fragmentation of gas-phase GeH(OH)$_3$⁺ to OH⁺ and neutral GeH(OH)$_2$
functional: ωB97M-V//ωB97X-D3(BJ)
remark: not checked against measurements
energy of dissociation at 0 K: 6.74 eV

polar orthorhombic (Pca21) Hf0.5Zr0.5O2 with N on 1.56% of the anion sites and F on 1.56% of the anion sites, cell and ions relaxed to zero stress, single Hf$_{16}$Zr$_{16}$O$_{62}$NF SQS cell
functional: DFT (r2SCAN)
remark: not checked against measurements
average high-frequency dielectric constant ε$_∞$: 4.89

He–Ge pair (neutral atoms, isolated), state: lowest found, energy reference: free atoms
functional: scalar-relativistic PBE0
remark: not checked against measurements
interatomic potential at 0.07 Å: 7812.1 eV
interatomic potential at 0.1 Å: 4582.5 eV
interatomic potential at 0.125 Å: 3201.2 eV
interatomic potential at 0.15 Å: 2336.0 eV
interatomic potential at 0.2 Å: 1340.0 eV
interatomic potential at 0.25 Å: 823.9 eV

bare anatase TiO2(101), ordered monolayer of the thiol C11H22S (R-SH → RS* + H*, R = undec-10-enyl, H* on a surface anion), 3.45 molecules per nm², 2 per cell
functional: r2SCAN+rVV10 on rev-vdW-DF2 geometries
remark: not checked against measurements; protons moved, so the layer isn't quite the equation's product
grafting energy per molecule from the vapour onto the ungrafted surface (favourable when negative): -1.64 eV